First-principles data

crystal	symmetry	case	theory	remark	result
NaAuI$_{6}$	No. 2	-	r2SCAN+SOC	doubtful	hole mass (harmonic mean over directions) 0.554 m_e
Sn$_{3}$As$_{4}$	No. 215	at p = 3 GPa	MS2	-	hole mass (harmonic mean over directions) 0.328 m_e
KMg$_{4}$PAs$_{2}$	No. 123	at p = 4 GPa	DFT (r2SCAN)	doubtful	hole mass (harmonic mean over directions) 0.570 m_e
PdGeO3	C2/m	-	rev-vdW-DF2	-	hole mass (harmonic mean over directions) 3.217 m_e; median energy of the optical transitions 5.148 eV
CaZnV2O7	C2	-	DFT (r2SCAN)	-	hole mass (harmonic mean over directions) 2.397 m_e; shear modulus (Hill average) 26.93 GPa; Young's modulus (Hill average) 73.58 GPa; Poisson's ratio (Hill average) 0.366; longitudinal speed of sound in a polycrystal 5.895 km/s
Ag$_{2}$InAsSe$_{4}$	No. 82	-	DFT (r2SCAN)	-	hole mass (harmonic mean over directions) 0.859 m_e
HgBH$_{5}$	No. 15	-	hybrid DFT (HSE06)	doubtful	hole mass (harmonic mean over directions) 0.811 m_e
In2Zn2O5	P-3m1	-	DFT (LDA)	doubtful	hole mass (harmonic mean over directions) 1.770 m_e
CaS$_{2}$C$_{2}$O$_{6}$F$_{6}$	No. 148	+2.4% equibiaxial strain in (0001)	r2SCAN+D3(BJ)	doubtful	hole mass (harmonic mean over directions) 6.636 m_e
NaTlBr2Cl2	Cm	-	DFT (LDA)	doubtful	hole mass (harmonic mean over directions) 1.697 m_e
C$_{16}$H$_{2}$Br$_{2}$F$_{10}$N$_{4}$	No. 2	at p = 6 GPa	vdW-DF2	-	hole mass (harmonic mean over directions) 2.361 m_e
Ga3AlSe2S2	P3m1	-	mTASK	-	hole mass (harmonic mean over directions) 0.719 m_e